Computed values

compound; symmetry; system; method; remark; mean phonon-defect scattering rate (1.5 THz) [ns⁻¹]
ZnInGaO4; #160; W dopant on an In site, ordered host, 1×10²⁰ defects per cm³ in charge state +3, excluding free-carrier scattering; PBEsol (partly with r2SCAN force constants) + T-matrix and Boltzmann transport; "the same calculation in r2SCAN missed its lab check on dopants that give free carriers; the defect's scattering is probably a little low; the change in the bonds probably reaches beyond the atoms calculated; the real, disordered material conducts heat much less well"; 94